Simulation summary

Within r²SCAN, an In atom (bonded to 5 O; to 6 O without the defect; 2.27 Å from the defect) at an O vacancy (charge 0; the missing O was bonded to 3 In and 1 Ga; nearest metals In at 1.7 Å, In at 2.2 Å, Ga at 2.2 Å, In at 2.3 Å and Ga at 3.5 Å) in InGaZnO₄ (amorphous) (remark: such values missed their lab check, which had only other elements; a learned potential made the glass; it may ionize in a larger cell) is found to have a C_Q (e²qQ/h) of ¹¹⁵In of -154 MHz and an EFG asymmetry parameter η of 0.14. An In atom (bonded to 6 O; 3.60 Å from the defect) at an O vacancy holding two H (charge 0; as two H on metals; the missing O was bonded to 3 In; nearest metals In at 1.9 Å, In at 2.1 Å, In at 2.1 Å, In at 3.7 Å and In at 3.7 Å) in non-crystalline In-Ga oxide of metal composition In:Ga = 3:1 was studied in HSE06 on r2SCAN geometries (remark: such values missed their lab check, which had only other elements; a learned potential made the glass), where its C_Q (e²qQ/h) of ¹¹⁵In equals 166 MHz. An In atom (bonded to 6 O; 2.94 Å from the defect) at interstitial H (charge -1; as H on metal; nearest metals Zn at 1.6 Å, Zn at 1.7 Å, Zn at 2.9 Å, In at 2.9 Å and Ga at 3.0 Å) in a-In–Ga–Zn–O with cation ratio In:Ga:Zn = 5:1:3 was studied in LAK on r2SCAN geometries (remark: such values missed their lab check, which had only other elements; a learned potential made the glass; usually not the lowest form at this charge), where its C_Q (e²qQ/h) of ¹¹⁵In equals 189 MHz. Within r²SCAN, an In atom (bonded to 6 O; 3.92 Å from the defect) at interstitial H (charge +1; as a hydroxyl; nearest metals In at 2.6 Å, In at 2.7 Å, Zn at 2.9 Å, In at 3.2 Å and In at 3.3 Å) in a-In–Ga–Zn–O with cation ratio In:Ga:Zn = 4:2:3 (remark: such values missed their lab check, which had only other elements; a learned potential made the glass) is found to have a C_Q (e²qQ/h) of ¹¹⁵In of -163 MHz and an EFG asymmetry parameter η of 0.12. Within LAK on r2SCAN geometries, an In atom (bonded to 5 O; to 6 O without the defect; 2.56 Å from the defect) at interstitial H (charge -1; as a hydroxyl; nearest metals In at 2.6 Å, In at 2.6 Å, In at 2.8 Å, In at 2.9 Å and In at 3.0 Å) in In₂O₃ (amorphous) (remark: such values missed their lab check, which had only other elements; a learned potential made the glass; it may ionize in a larger cell; metals trap two of the electrons, and in HSE06 such forms are almost never as stable as charge +1; includes a lasting rearrangement of the glass) is found to have a C_Q (e²qQ/h) of ¹¹⁵In of -201 MHz.